[WC] SnReS4, sheet: work function Φ = 5.54 eV
[DFT-PBE] PbTl2GeTe2, atomically thin sheet, uniaxial strain of +1.2% parallel to the shortest primitive vector (remark: doubtful): work function Φ = 5.17 eV